- Al4 Pt1 Rh1 Sc2 (Amm2, No. 38): DFT (r2SCAN) Sc 3d projected DOS at the Fermi level (states/eV per Sc atom) 0.90, Rh 4d projected DOS at the Fermi level (states/eV per Rh atom) 0.34, Pt 5d projected DOS at the Fermi level (states/eV per Pt atom) 0.17, Al 3p projected DOS at the Fermi level (states/eV per Al atom) 0.37
- Bi1 Co1 O6 Sr2 (I4/m, No. 87): hybrid DFT (HSE06) calculated minimum direct band gap 2.01 eV, bandgap calculated with spin–orbit coupling (SOC) 2.00 eV
- La1 Ni1 Sb3 (Pbcm, No. 57): DFT (r2SCAN) bare plasma frequency ωpl 3.19 eV, Fermi velocity vF (rms) 6.47 ×10⁵ m/s, ρ0 × λ 36.0 ×10⁻¹⁶ Ω m², smallest principal plasma frequency 0.71 eV, largest principal plasma frequency 3.91 eV, ρ × λ (best axis) 24.0 ×10⁻¹⁶ Ω m²
- Co1 Mg3 Sc4 (P4/mmm, No. 123): DFT (r2SCAN) real part of the dielectric function at 633 nm -3.5, imaginary permittivity ε″ at 633 nm 14
- Ge1 Pd6 Y1 (P4/mmm, No. 123): DFT (r2SCAN) bulk resistivity times mean free path along the axis where the product is largest 24.7 ×10⁻¹⁶ Ω m²
- Mg4 Pd2 Zn3 (P-3m1, No. 164): DFT (r2SCAN) R at λ = 450 nm 74 %, R at λ = 550 nm 69 %, R at λ = 633 nm 62 %, R at λ = 650 nm 60 %
- Co1 Mn6 Rh1 (P4/mmm, No. 123): DFT (r2SCAN) L* 82, colour parameter a* 0.00, colour coordinate b* 3, C* (CIELAB color) 3
- Hf1 Mn1 O12 S3 (R3c, No. 161): r²SCAN+U magnitude of the Mn spin magnetic moment with spin-orbit coupling 4.28 Bohr magnetons